| Crystal | Functional | Closest Cl(ads)–Rh(surf) contact [angstrom] |
|---|---|---|
| Cl* on Rh(111) | rev-vdW-DF2 | 2.42 |